Calculated properties

Q: What does harmonic transition-state theory on rev-vdW-DF2 give for dissociation of adsorbed SiHBr into SiH* and Br* on Si-terminated t-MoSi2(112) (tetragonal) (remark: this method missed its lab check on barriers)?
A: The log10 of the forward rate constant in s⁻¹ at 200 °C is 10.9, the log10 of the forward rate constant in s⁻¹ at 300 °C is 11.2 and the log10 of the forward rate constant in s⁻¹ at 400 °C is 11.3.

Q: What does ωB97X-D3(BJ) give for TS(WO2Cl2 + SiH4 → W(SiH3O)(OH)Cl2, gas-phase addition) (singlet path)?
A: The modulus of the imaginary frequency ω‡ is 1316 cm⁻¹, the W···Si separation in the additional bonding contact between the reactants is 3.36 Å, the bond order (Mayer) of the additional W···Si bonding interaction between the reactants is 0.25 and the Hirshfeld charge of the first reactant fragment is -0.04 e.

Task: estimate the PBEsol on r2SCAN geometries result for an added Ni atom in a-SiCN:H (H content 39 at.%) (mean over cells' lowest sites) (remark: not checked against measurements; the glass is a bond-switching model).
Answer: E(0/+) - E_VBM 0.79 eV and E(-/0) - E_VBM 2.59 eV

Task: estimate the scalar-relativistic r2SCAN result for the iron–nickel neutral-atom pair in isolation (lowest electronic state found, positive if the Ni end is positive).
Answer: dipole at 2 Å internuclear separation -0.52 D

Q: What does HSE06 (relaxed in HSE06) give for an interstitially incorporated O2 molecule in amorphous-phase In2O3 (at a site beside a void where it rests at charge 0 as a triplet O2 molecule, with O bonded to no metal, and O bonded to no metal) (remark: a learned potential made the glass; not checked against measurements, and a related check on crystals missed; one site in one model; includes a lasting rearrangement of the glass)?
A: The effective two-electron correlation energy (U_eff) is -0.50 eV.

Q: What does r²SCAN give for bcc W asymmetric Σ75 (3 -4 0)/(2 -11 10) GB, 52.2° misorientation, with interstitial O (site ranked 106 of 117 from the most stable by a learned potential, 0.66 solute atoms per nm²) (remark: it moved off that site as it relaxed)?
A: The minimum O-W distance is 2.06 Å, the QTAIM (Bader) atomic charge of the O solute is -1.28 e and the Voronoi volume of the O solute is 11.5 Å³.

Q: What does RPBE-D3//r2SCAN+rVV10 give for HBr on freestanding 1L-WSe2 (coverage 0.66 per nm², intact) (remark: not checked against measurements)?
A: The Ead (negative values indicate attraction to the surface) is -0.23 eV.

Task: estimate the r2SCAN on HSE06 geometries result for a carbon–silicon divacancy (V_C–V_Si) in 4H-silicon carbide (4H polytype, charge 0, spin 1, on the hexagonal site of Si and the quasi-cubic site of C, about Cs symmetry, nucleus: Si with 4 C at 1.83 to 1.91 Å, 1.83 Å from the atom with the most spin, mean of 2 alike, the 3rd highest in isotropic coupling's size of 3 such) (remark: the ground state is unsure; the isotropic part lacks core polarization).
Answer: ²⁹Si a_iso 8.72 MHz and ²⁹Si anisotropic HFCC A_aniso (A∥ = A_iso + 2A_aniso) -0.53 MHz

Task: estimate the harmonic transition-state theory on r2SCAN+rVV10//rev-vdW-DF2 result for decomposition of surface-bound RuCl2(CO)3 to RuCl2(CO)2* and CO* on Ru/Si-terminated CsCl-type RuSi (110) (remark: the same calculation in rev-vdW-DF2 missed its lab check on barriers).
Answer: log10 of the forward rate constant in s⁻¹ at 200 °C 7.4, log10 of the forward rate constant in s⁻¹ at 300 °C 8.4, log10 of the forward rate constant in s⁻¹ at 400 °C 9.0, 300 °C reverse rate constant per site at unit coverages, log10(k/s⁻¹) 1.0 and log10 of the reactive sticking coefficient at 300 °C 0.0

Q: What does PBE0-D3(BJ)//ωB97X-D3(BJ) give for Cl⁻ production by DEA to gas-phase SbCl2 with SbCl as the neutral fragment (remark: not checked against measurements)?
A: The thermochemical threshold at 0 K is -0.27 eV.

Task: estimate the RPA@PBEsol//r2SCAN+rVV10 result for MeOH adsorbed on hydroxylated monoclinic HfO2(-111), with 2.3 terminal OH and 2.3 bridging OH per nm² (coverage 0.76 per nm², intact) (remark: not checked against measurements).
Answer: Ead (negative values indicate attraction to the surface) -1.31 eV

Task: estimate the RPBE ΔSCF on r2SCAN+rVV10 geometries result for a surface Ru atom (bonded to H and 9 Ru, and to C of the adsorbate; 1.2 Å below the adsorbate-free surface's top heavy atom) beside intact adsorbed RuCp2 on (2×2)-O/Ru(0001) (0.25 ML, hcp hollow) (coverage 0.99 per nm²) (remark: its lab check passed, but had no case like this).
Answer: Fermi-referenced Ru 3d5/2 XPS binding energy calibrated to a single measured peak 279.63 eV and Ru 3d5/2 CLS relative to the substrate component -0.37 eV

Task: estimate the optB88-vdW//rev-vdW-DF2 result for CrB-type scandium monosilicide (remark: not checked against measurements).
Answer: Gibbs free energy of formation at 200 °C (harmonic approximation) -0.800 eV/atom, Gibbs free energy of formation at 300 °C (harmonic approximation) -0.797 eV/atom and Gibbs free energy of formation at 400 °C (harmonic approximation) -0.793 eV/atom

Q: What does rev-vdW-DF2 give for Si2Cl6* dissociation to 2 SiCl3* on the Si termination of NbSi2(10-12) (remark: this method missed its lab check; the path may rise further; only an estimate, as no saddle converged)?
A: The reaction barrier measured from the adsorbed reactant is 0.30 eV and the energy of the activated complex relative to the reactant in the gas phase is -0.22 eV.

Q: What does transition-state theory on HSE06-D3(BJ)//r2SCAN+rVV10 give for GeH4 adsorbed on amorphous Si2N2O (1.7 NH2/nm², 3.4 OH/nm², 3.4 NH/nm²) (1.18 nm² cell, gas at 10 Pa) (remark: not checked against measurements; one patch of a glass that a learned potential made; the slab has a lower form)?
A: The log10 of the fractional coverage of physisorbed or chemisorbed intact molecules in equilibrium with the gas at 250 °C, not counting reactions is -7.5.

Q: What does LAK on r2SCAN geometries give for P-doped Si3Ge (P-4m2) with 4.17% of the Si sites substituted (1.5×10²¹ cm⁻³) (ordered alloy, periodic array of neutral dopants, site beside 4 Si, at the undoped r2SCAN lattice, site symmetry -42m, no spin-orbit coupling) (remark: not checked against measurements)?
A: The computed bandgap of the undoped material is 0.929 eV.

Q: What does GGA-PBEsol give for C on O's site in a stack of monoclinic HfO2(010) between W(110) electrodes (1.4 Å from the electrode's outer plane at interface 1, at a site bonded to 1 Hf + 2 W, 9.4×10¹³ per cm²) (remark: one site in one model; the defect moves or rebonds away from this site; includes a wider rearrangement of the stack; not checked against measurements)?
A: The energy to form the defect with electrons exchanged at the electrode Fermi level and atoms with graphite and free O2 molecules is 3.40 eV.

Task: estimate the r2SCAN-D4//ωB97X-D3(BJ) result for the gas-phase reaction MoOF4 + SiH(OSiH3)3 → MoH(O)F3 + SiF(OSiH3)3 (second reactant: a molecular model of a hydride; surface modeled: silica) (remark: not checked against measurements).
Answer: ΔH_rxn at 298 K -29.8 kJ/mol

Q: What does transition-state theory on ωB97M-V//r2SCAN+rVV10 with a CCSD(T) cluster correction give for the etch step (*O)SiF3 + HCl(g) → *OH + SiClF3(g) (HCl breaking the last Si-O back bond; once the site has reacted with 1 HF) on α-quartz SiO2(0001) with a geminal silanol density of 9.7 × 10^14 OH/cm² (1.44 nm² cell) (remark: r2SCAN+rVV10 missed its lab check on barriers)?
A: The base-10 logarithm of the forward rate per unoccupied site in s⁻¹, from the gas at 1 Torr, 25 °C is -24.8, the base-10 logarithm of the forward rate per unoccupied site in s⁻¹, from the gas at 1 Torr, 250 °C is -13.3, the base-10 logarithm of the forward rate per unoccupied site in s⁻¹, from the gas at 1 Torr, 600 °C is -7.1, the log10 of the unimolecular rate constant in s⁻¹ at 25 °C, adsorbed state to transition state is -17.3 and the log10 of the unimolecular rate constant in s⁻¹ at 250 °C, adsorbed state to transition state is -4.7.

Q: What does r2SCAN+rVV10//rev-vdW-DF2 give for the dissociation step *Mo(C2H5)I3 → *MoI3 + *C2H5 on the (110) facet of Mo (remark: this method puts whole depositions too far uphill; a bond is so stretched that an adsorbate may be little more than its pieces)?
A: The energy of reaction with all species adsorbed separately is -0.51 eV.

Q: What does harmonic transition-state theory on rev-vdW-DF2 give for the formation of CH3CHC* and an adsorbed hydrogen atom from CH3CH2C* on silicon-terminated C49-type TiSi2(021) (Miller indices for a < c < b) (remark: this method missed its lab check on barriers)?
A: The log10 of the forward rate constant in s⁻¹ at 200 °C is 2.7, the log10 of the forward rate constant in s⁻¹ at 300 °C is 4.4, the log10 of the forward rate constant in s⁻¹ at 400 °C is 5.6 and the 300 °C reverse rate constant per site at unit coverages, log10(k/s⁻¹) is 6.4.

Task: estimate the one-shot HSE06 on r2SCAN+rVV10 orbitals and geometries result for a free-standing (111) slab of polar orthorhombic (Pca21) ZrO2 with 2 cation layers (polar axis c, with 4 H2O taken up on each face per 46 Å² cell) (remark: this method missed its lab check; some molecules are loosely bound and turn easily; sensitive to the arrangement of H; the k-mesh can miss a band edge).
Answer: ionisation energy I from bulk Ev at the surface with positive bound charge 6.53 eV and bulk-referenced IP on the negative side of the polarization 6.83 eV

Q: What does HSE06 on r2SCAN geometries give for an O atom (neighbours Zn at 1.99 Å (which has 3 O), Zn at 2.12 Å (5 O), Zn at 2.15 Å (4 O), Zn at 2.21 Å (4 O), In at 2.25 Å (6 O); 2.54 Å from the defect) at an O vacancy (charge +1; the missing O was bonded to 4 Zn; nearest metals Zn at 1.8 Å, Zn at 1.9 Å, Zn at 2.0 Å, Zn at 2.5 Å and Zn at 3.2 Å) in a-In-Zn-O (cation ratio In:Zn = 1:5) (remark: not checked against measurements; a learned potential made the glass; this form is never the stable one in HSE06)?
A: The ¹⁷O a_iso is -24.6 MHz, the ¹⁷O hyperfine principal value (smallest in magnitude) is -17.7 MHz, the principal ¹⁷O hyperfine coupling constant of intermediate magnitude is -17.9 MHz and the ¹⁷O hyperfine coupling Azz (largest-magnitude principal value) is -38.2 MHz.

Task: estimate the HSE06+rVV10 on r2SCAN+rVV10 geometries result for one Sn atom on free-standing monolayer 1H-MoSe2 with a vacancy of one Mo and three of its Se neighbours (cut from the upper face) (remark: the same calculation in r2SCAN+rVV10 missed its lab check; the top is a crossing of two electronic states).
Answer: transition-state energy for penetration relative to the free atom -3.23 eV and saddle-point energy for permeation through the sheet, relative to an adatom on the pristine sheet -2.11 eV